Computed values

formula; theory; remark; result
isolated cobalt adatom on a two-layer pseudomorphic cobalt film on the (100) surface of copper; transition-state theory on RPBE with PBEsol's prefactor; "not checked against measurements; the added element's arrangement is assumed"; "hopping rate per path in the easiest direction at 25 °C 3.2 s⁻¹; hopping rate per path in the easiest direction at 100 °C 840 s⁻¹; hopping rate per path in the easiest direction at 250 °C 490000 s⁻¹; hopping rate per path in the easiest direction at 400 °C 1.7e+07 s⁻¹"
individual Zr atom on the (110) surface of Mo; transition-state theory on PBEsol with r2SCAN+rVV10's prefactor; the same calculation in r2SCAN+rVV10 missed its lab check on barriers; "hopping rate per path in the easiest direction at 25 °C 2.4e+07 s⁻¹; hopping rate per path in the easiest direction at 100 °C 2.3e+08 s⁻¹; hopping rate per path in the easiest direction at 250 °C 2.9e+09 s⁻¹; hopping rate per path in the easiest direction at 400 °C 1.2e+10 s⁻¹"
single Cu adatom on Co(1 ML, pseudomorphic)/Ru(0001); transition-state theory on r2SCAN+rVV10 with PBEsol's prefactor; "not checked against measurements; a lower site may have been missed; the program warned about an electronic state; the added element's arrangement is assumed; only a scale, as the barrier is under 3 kT"; "hopping rate per path in the easiest direction at 250 °C 2e+11 s⁻¹; hopping rate per path in the easiest direction at 400 °C 3.4e+11 s⁻¹"